Computed values

r2SCAN gives La2MgIr3As4 [P-4m2] an electrons per atom (filled shells, As 4s) of 1.6, a band centre from the Fermi level (filled shells, As 4s) of -11.95 eV, an electrons per atom (filled shells, As 4p) of 3.6 and a band centre from the Fermi level (filled shells, As 4p) of -4.32 eV.